DFT results

Formula, System, Method, Remark, Ta dopant segregation energy from the center of the film (negative favors segregation) [eV per Ta]
free-standing (101) slab of tetragonal (P42/nmc) Hf0.5Zr0.5O2 with 6 cation layers, "indexed on a 3.6 × 3.6 × 5.2 Å cell, Hf and Zr in alternate planes, bare, doped with 1 Ta for Hf and 1 N for O per 45 Å² cell, dopants in the outermost cation layer", LDA on r²SCAN+rVV10 geometries, the same calculation in r2SCAN+rVV10 missed its lab check; the doped film is only metastable; the doped film is only metastable with the dopants in the middle, -0.372
vacuum-separated ZrO2 (-111) slab containing 6 cation layers and constructed from the monoclinic structure (space group P21/c), "bare, doped with 1 Ta for Zr and 1 N for O per 44 Å² cell, dopants in the second cation layer", one-shot HSE06 on r²SCAN+rVV10 orbitals and geometries, the same calculation in r2SCAN+rVV10 missed its lab check, -0.214